Simulation summary

[r2SCAN+rVV10] YTaCo4B4 in P4/mmm, V_Co⁰, 40-atom cell: N(E) within ~0.4 eV of E_F = 0.504 states/eV per atom
[GGA-PBEsol] Sr2CuO2At in R-3m, Cu_At⁰, 42-atom cell, from the pure elements: formation energy = 3.94 eV
[HSE06+D3] Hf4SnSe9Te in Cm, sheet, 2 layers: electron affinity (EA) = 5.20 eV
[r2SCAN meta-GGA] Ca2C2At in C2/c, (010) surface, 4.2 Å film: mean NN distance = 2.091 Å, slab thickness between the outermost nuclei = 3.815 Å, smallest interatomic separation = 1.277 Å
[PET-OMAD-S (machine-learned potential)] Zr6GeSb2 in P-62m: Voigt–Reuss–Hill shear modulus = 49.32 GPa, polycrystalline Young's modulus (Hill) = 128.6 GPa, elastic modulus C11 = 176.8 GPa, elastic modulus C12 = 78.66 GPa, elastic modulus C13 = 86.29 GPa, elastic modulus C33 = 134.9 GPa
[GGA-PBEsol] (1 0 0)-oriented K2S3 surface in Cmc21, 14.3 Å film: E_surf = 0.28 J m⁻²
[rev-vdW-DF2] Ca2Rh3As in R-3m, neutral As-on-Rh antisite, 24-atom cell: N(E) within ~0.4 eV of E_F = 0.516 states/eV per atom
[GGA-PBEsol] Nb4VRu3 in Cmmm: enthalpy of formation = -0.23 eV/atom